Within HSE06+D3, ZnAlNOF6 [Ima2] is found to have a cell volume per atom of 13 Å^3/atom. triclinic InCsSb3As [#1] was studied in r2SCAN+rVV10, where its cell volume per atom equals 38 Å^3/atom. tetragonal cobalt aluminum germanide (CoAl4Ge) [#140] was studied in GGA-PBEsol, where its cell volume per atom equals 15 Å^3/atom. trigonal Rb7Hf2Re3O24B4 [#143] was studied in r²SCAN, where its cell volume per atom equals 17 Å^3/atom.